First-principles data

Cu1 Mg1 Sc1 Sn1 in F$\bar{4}$3m by PET-OMAD-S (machine-learned potential) => compression modulus 71 GPa
Ac1 Ag2 La1 Se4 in P2/m by DFT (PBEsol) => compression modulus 59 GPa
Sr2SSe in R-3m by DFT (PBEsol) => compression modulus 49 GPa
Al1 O1 P1 Zn1 in Pca2$_{1}$ by SevenNet-l3i5 (machine-learned potential) => compression modulus 82 GPa
MgIrZn2 in P4/mmm by SevenNet-0 (machine-learned potential) => compression modulus 129 GPa
Mg1 Pb2 S3 in P$\bar{3}$m1 by DFT (PBEsol) => compression modulus 65 GPa
Y2IrPdC in P4/mmm by PET-OMat-S (machine-learned potential) => compression modulus 119 GPa
Ag1 Cu2 Zn1 in P4/mmm by DFT (PBEsol) => compression modulus 137 GPa
Ni2AuSn in Cmcm by MACE-MPA-0 (machine-learned potential) => compression modulus 144 GPa
Ag1 Cu1 Ge1 S4 Zn1 in I$\bar{4}$ by DFT (PBEsol) => compression modulus 78 GPa
As1 Mg2 Rb2 Sb1 in P4mm by optPBE-vdW => compression modulus 24 GPa
HfRuCoGa in F-43m by HSEsol => compression modulus 223 GPa
Co1 Pt3 Si8 in Cmmm by DFT (PBEsol) => compression modulus 174 GPa
As4 In7 Sb3 in R3m by PET-OMat-S+D3(BJ) (machine-learned potential) => compression modulus 47 GPa
N4 Nb1 Ta1 V2 in Pmm2 by DFT (PBEsol) => compression modulus 348 GPa
Ag2 Pb1 Se2 Te1 in Cmc2$_{1}$ by DFT (PBEsol) => compression modulus 47 GPa